DFT results

low-density amorphous InGaZnO₄ (5.24 g/cm³), O atom (bonded to 2 Ga and 2 Zn; to 2 Ga and 1 Zn without the defect; 2.75 Å from the defect) at an O vacancy holding two H (charge +2; as one H on metal and a hydroxyl; the missing O was bonded to 2 In and 2 Zn; nearest metals In at 2.0 Å, In at 2.2 Å, Zn at 2.2 Å, Zn at 2.3 Å and Ga at 3.4 Å)
functional: DFT (r2SCAN)
remark: not checked against measurements; a learned potential made the glass; without the cell's charged background, about 0.2 eV higher per unit of positive charge; with the core hole its sign may differ
O 1s XPS binding energy shift (initial-state approximation) referenced to the mean of all O sites in the defect-free film: 0.82 eV
ΔEB(O 1s, initial state) with respect to the same site in the defect-free cell: 0.71 eV